DFT results

At the MACE-MPA-0 (machine-learned potential) level, Y substituting for Ca in Ca2IrSn8 in P4/mmm (1 in 8) shows a ΔE_sub of -0.2 eV.
At the DFT (r2SCAN) level, a Nb-on-Al substitution in C11b Cr₂Al (substituted fraction x = 1/9) shows a ΔE_sub of 0.6 eV.
According to r2SCAN+rVV10, an Ag-on-Co substitution in TiCoSi in No. 189 (substituted fraction x = 1/9) (remark: doubtful: it includes the strain energy of another functional's geometry) has a ΔE_sub of 1.7 eV.
At the vdW-DF2 level, a Sb-on-Se substitution (next to 4 Zn) in ordered Cd₀.₂₅Zn₀.₇₅Se in No. 115 (substituted fraction x = 1/16) (remark: doubtful: it includes the strain energy of another functional's geometry) shows a ΔE_sub of 2.1 eV.